First-principles data

| Formula | Space group | Theory | Largest spin moment on one atom [μB] | Largest orbital moment on one atom, in size [μB] |
|---|---|---|---|---|
| NaTlFe$_{2}$S$_{4}$ | C2 | PBEsol+SOC | 2.288 | 0.032 |